Simulation summary

PET-MAD-S 1.6 (machine-learned potential) gives Ti3Ir2In3 (P-62m) (remark: without LO-TO splitting) a highest zone-center phonon of 335 cm-1.

PBEsol predicts that the (010) surface of SrPtCuAl5 (Imm2) (7.3 Å film) has a work function of 3.90 eV.

MS1 gives a neutral Ta vacancy in CaTa2O6 (C2/m) (36-atom cell, from the pure elements) (remark: doubtful: it includes the strain energy of another functional's geometry) a formation energy of 14.12 eV.

PBEsol gives a neutral native carbon interstitial (C_i) in Cr2Hf4CN5 (P-3m1, trigonal) (calculated in a cell of 48 atoms) a density of states within about 0.4 eV of the Fermi level of 0.338 states/eV per atom, a spin polarisation near the Fermi level of -6.29 % and a largest spin moment on one atom of 2.095 μB.

AM05 predicts that neutral antisite indium on the bismuth sublattice (InBi) in Bi2SnIn9 (P4/mmm, tetragonal) (calculated in a cell of 24 atoms) (remark: doubtful: the cells may differ in a second way, such as a distortion that only some of them made, so their differences needn't come from the stated change) has a density of states within about 0.4 eV of the Fermi level of 0.466 states/eV per atom.

MACE-MPA-0 (machine-learned potential) predicts that a (110)-oriented Nb5S2 surface (I4/mmm, tetragonal) (slab thickness = 7.1 Å) has a surface energy of 1.44 J/m2.

PBEsol gives a neutral nickel-site vacancy (VNi) in SnNiNb (P63/mmc, hexagonal) (calculated in a cell of 36 atoms) a density of states within about 0.4 eV of the Fermi level of 0.871 states/eV per atom.

MACE-MPA-0 (machine-learned potential) gives Pt substituting for Ru in TaRuCoZn (F-43m) (1 in 8) a substitution energy of -0.35 eV.